Computed values

Crystal; Symmetry; Case; Theory; Result
triclinic CrIn2MnO6; P1; neutral oxygen vacancy defect (site 1 of 6), 30-atom cell; hybrid DFT (HSE06); "calculated largest energy gap near the Fermi level 0.940 eV; calculated energy of the lowest unoccupied state relative to the highest occupied state 0.940 eV; cell spin magnetic moment 21 μ_B; max. atomic spin moment m_s 4.048 μ_B"
trigonal Hf3S2SeTe3; P31m; neutral tellurium vacancy defect, 27-atom cell, from the pure elements; rVV10; E_f 2.50 eV
Ca2AsH; P4/nmm; (001) surface, 8.1 Å film; DFT-PBEsol; E_vac − E_CBM 1.56 eV
orthorhombic AuKO2; Cmcm; (1 0 0) surface, 4.3 Å film; hybrid DFT (HSE06); ionisation energy 4.46 eV